Calculated properties

When InBN2 in R3m is calculated with DFT (PBEsol), the effective mass of electrons is 0.17 m_e. We ran PW91 on GeSi₂O₆ in C2 (+2.4% uniaxial strain parallel to [100]) and found that its effective mass of electrons is 0.54 m_e. When HfTiSnSiO8 in Pmmm is calculated with AM05, the effective mass of electrons is 0.84 m_e. When CsBa₂AsBr₂ in P6̄m2 is calculated with DFT (PBEsol), the effective mass of electrons is 0.28 m_e. We ran DFT (PBE) on Sc₃AlO₆ in R3̄ and found that its effective mass of electrons is 2.57 m_e. We ran r2SCAN meta-GGA on SrAl₂HfO₆ in I4̄2m and found that its effective mass of electrons is 1.13 m_e. When KAgMnS₂ in I4̄m2 is calculated with PW91 (remark: not the ground state), the effective mass of electrons is 1.72 m_e. When HfSi7C8 in P3m1 is calculated with GLLB-SC, the effective mass of electrons is 0.65 m_e.